{"formula": "AgScCs2Cl6", "sg": "#123", "case": "P4/mmm-ordered, unlike-pair fraction 33%", "xc": "LDA", "remark": "doubtful: it includes the strain energy of another functional's geometry", "energy per atom referenced to the Fm-3m atomic arrangement [meV/atom]": 57.49}
{"formula": "TiZrBa2O6", "sg": "#25", "case": "uniaxial strain ε = -1.6% along [100]", "xc": "rigid-ion Morse (force field)", "remark": "doubtful", "average volume per atom [Å3/atom]": 13.7}